DFT results

Calculations on a (10-10) film of Sc3Pt2Ga3 (about 12 Å thick (on the ordered crystal's own axes)) with DFT-HSE06 yield a calculated VBM–CBM gap of 0.00 eV.

Calculations on a neutral magnesium antisite on the zinc site (site 1 of 2) in orthorhombic MgCd₄Zn₂Te₇ (Imm2, No. 44) (28-atom supercell, elemental reference states) with DFT-r2SCAN yield a formation energy of -1.02 eV.